Simulation summary

formula; symmetry; system; theory; remark; electron affinity χ [eV]; lab value
bismuth selenobromide (BiSeBr); -; isolated sheet; HSE06; doubtful; 4.48; -
monoclinic GeSi₅; P2₁/m; (0 1 0) face, 7.7 Å slab, dangling bonds saturated with H; BEEF-vdW; -; 3.64; -
orthorhombic cobalt tellurite (CoTeO₃); Pnma; (0 0 1) face, 10.5 Å slab; r²SCAN; not the ground state; 3.64; -
monoclinic K₂HOCl; P2₁/m; (1 0 0) face, 12.1 Å slab; HSE06; -; 0.69; -
monoclinic CdHg₄S₅; Cm; (0 1 0) face, 4.2 Å slab; HSE06; -; 3.94; -
orthorhombic GaB₂As₂Sb; Imm2; (1 0 0) face, 5.3 Å slab; HSE06; doubtful; 4.88; -
CsScCdCl6; P312; (11-20) surface, 13.3 Å film; MS-PBEl; -; 3.46; -
tetragonal rubidium calcium chloride (RbCaCl₃); P4/mbm; (1 0 1) face, 6.5 Å slab; PBEsol; -; 1.41; -
Bi3InS6; P21/m; (010) surface, 8.0 Å film; HSEsol; -; 4.09; -
trigonal PoSbBr; P3m1; isolated sheet, number of layers: 2; rVV10; doubtful; 6.29; -
hexagonal alumina (Al₂O₃); P6₃/mmc; (101̄0) face, 7.8 Å slab; r2SCAN+D3(BJ); -; 3.07; Al2O3 (phase not stated): electron affinity 1.35 eV
cubic PdSnS; P2₁3; (0 0 1) face, 9.2 Å slab; SCAN+rVV10; -; 4.75; -
tetragonal CsAuH₃; I4/mmm; (1 0 0) face, 6.2 Å slab; PBEsol; -; 1.88; -
trigonal InBP₂; P3m1; (112̄0) face, 3.6 Å slab; PBEsol; -; 4.32; -
tetragonal LiAgSO₄; I4̄; (1 0 0) face, 12.7 Å slab; WC; -; 3.75; -
hexagonal LaScNiP₂; P6₃mc; (101̄0) face, 3.5 Å slab; r2SCAN+rVV10; -; 2.61; -